Computed values

## gas-phase abstraction Al(CH<sub>3</sub>CH(CH<sub>3</sub>)O)(CH<sub>3</sub>)<sub>2</sub> + F → Al(CH<sub>3</sub>CH(CH<sub>2</sub>)O)(CH<sub>3</sub>)<sub>2</sub> + HF
ωB97M-V//ωB97X-D3(BJ) results
reaction enthalpy at 298 K: -131.8 kJ/mol
Gibbs energy of reaction at 100 °C and 1 bar: -137.7 kJ/mol
Gibbs energy of reaction at 200 °C and 1 bar: -139.8 kJ/mol
Gibbs energy of reaction at 300 °C and 1 bar: -142.0 kJ/mol
Gibbs energy of reaction at 400 °C and 1 bar: -144.2 kJ/mol

## homogeneous gas-phase protolytic reaction between SiCl<sub>4</sub> and PH<sub>3</sub> producing PH<sub>2</sub>SiCl<sub>3</sub> and HCl
r²SCAN-D4//ωB97X-D3(BJ) results
reaction enthalpy at 298 K: 64.2 kJ/mol